Simulation summary

With r2SCAN+rVV10, we obtain for BiInSnSr (space group Pmmm) a colour parameter L* of 90, a CIELAB a* of 0.00, a b* coordinate in CIELAB colour space of 1 and a C* (CIELAB color) of 1. Calculations on Au3Ca2Sr2 (space group R-3m) with r2SCAN yield a colour parameter L* of 84, a CIELAB a* of -4, a b* coordinate in CIELAB colour space of 35 and a C* (CIELAB color) of 35. Calculations on Ca3Ni4Si4 (space group Immm) with r2SCAN yield a colour parameter L* of 79, a CIELAB a* of 2, a b* coordinate in CIELAB colour space of 5 and a C* (CIELAB color) of 5. Calculations on Al8NiSc2 (space group P4/mmm) with r2SCAN yield a colour parameter L* of 80, a CIELAB a* of -2, a b* coordinate in CIELAB colour space of -2 and a C* (CIELAB color) of 3.